MgO in Fm-3m, interstitial Ar by DD-RSH-CAM (remark: the guest may have taken a host atom's site; this charge state isn't settled) -> distance from the Ar atom to its nearest neighbour, Mg (charge +4) 2.33 Å